Calculated properties

HSE06@PBE run on BaMg2P2 [P-3m1] finished: calculated band gap = 1.83 eV
PBE0 run on Pb4S3Se [R-3m], under biaxial strain of -3% in the (0001) plane, other dimensions fixed finished: calculated band gap = 0.71 eV
HSE03 run on VCsI3 [P63/mmc], non-spin-polarized finished: calculated band gap = 0.00 eV
PBE run on Al2GaIn3N6 [P3m1], +0.8% [11-20] uniaxial strain finished: calculated band gap = 0.34 eV
r²SCANh run on ZrHfS2Se2 [P3m1] finished: calculated band gap = 1.23 eV
PBE0@PBE run on Bi2Te2S, two-dimensional crystal, in-plane εxx = εyy = +1% finished: calculated band gap = 1.98 eV
HSE06 run on In2AlAs2Sb [P3m1], -2.4% biaxial strain in the (0001) plane finished: calculated band gap = 0.00 eV
HSE06@PBE run on Al2PbS4 [Cccm] finished: calculated band gap = 3.47 eV
PBE run on lithium iridate (Li2IrO3) [C2/m] (remark: doubtful: the gap is so narrow that the bands may be crossed or inverted) finished: calculated band gap = 0.11 eV
HSE06@PBE run on WZrO5 [I4mm] finished: calculated band gap = 3.19 eV
GLLB-SC run on SnGeSSe [Pm], -1% biaxial strain in the (001) plane finished: calculated band gap = 1.13 eV
PBEsol+D3(BJ) run on GaAlIn2Sb3As [Cm] finished: calculated band gap = 0.00 eV
HSE03 run on HfTiS2Se2, sheet, -0.8% biaxial strain in its plane finished: calculated band gap = 0.63 eV
PBE run on β-silicon nitride [P63/m], uniaxial ε_[0001] = +2.25%, ε⊥ = 0 finished: calculated band gap = 3.80 eV [measured: unstrained Si3N4 (amorphous): band gap 5.0 eV (approximate value)]
PBEsol run on BaMnO3 [P63mc], spins ferromagnetic finished: calculated band gap = 0.00 eV
HSE06 run on Zn5S3SeTe [Imm2] finished: calculated band gap = 2.12 eV